Computed values

Formula & System & Method & Remark & Result \\
\hline
beta-Si$_3$N$_4$ & complex of O in an interstitial position and an O substitutional on N, charge state -3, at the N site coordinated by 3 Si at 1.73–1.74 Å & r2SCAN & - & Q_Si (Bader, single atom at r = 2.9 Å from the defect centre) 3.10 e; mean Bader charge per atom for 2 N atoms lying 2.9 Å from the defect center -2.28 e; Q_N (Bader, single atom at r = 3.1 Å from the defect centre) -2.30 e; mean Bader charge per atom for 2 N atoms lying 3.4 Å from the defect center -2.30 e; Q_Si (Bader, single atom at r = 3.7 Å from the defect centre) 3.07 e \\
bare (010) surface of NiSi (space group Pnma, b < a and b < c) & surface Si atom (bonded to 4 Ni and Si, and to C of the adsorbate; 0.2 Å above the adsorbate-free surface's top heavy atom; one of 2 alike) beside reacted AlMe3 (split into C2H6Al (on Ni and Si) and CH3 (on Si)), coverage = 0.89/nm2 & r²SCAN on r²SCAN+rVV10 geometries & the thin slab distorts; the surface is metastable, as it has a lower form; other products may be lower & Bader charge on Si in the ground state 0.96 e; Bader charge on core-ionised Si, counting the hole's positive charge 0.03 e; spread of the Si 2p3/2 initial-state shifts across like atoms (highest minus lowest) 0.13 eV \\
Si(100)-(2×1), with one H on each dimer atom & surface Si atom (bonded to H and 2 Si, and to C of the adsorbate; 0.1 Å above the adsorbate-free surface's top heavy atom) beside reacted acetic acid (inserted into a surface Si-Si bond), coverage 0.85 per nm² & r²SCAN on r²SCAN+rVV10 geometries & other products may be lower & Bader charge on Si in the ground state 1.25 e; Bader charge on core-ionised Si, counting the hole's positive charge -0.05 e \\
a-SiO$_2$ (4.1 F/nm²) & surface Si atom (bonded to 2 F and 2 O; 1.5 Å below the surface's top heavy atom) & r²SCAN on r²SCAN+rVV10 geometries & one small patch, and a learned potential made the glass; the surface is metastable, as it has a lower form & Bader charge on Si in the ground state 3.25 e; Bader charge on core-ionised Si, counting the hole's positive charge 3.57 e \\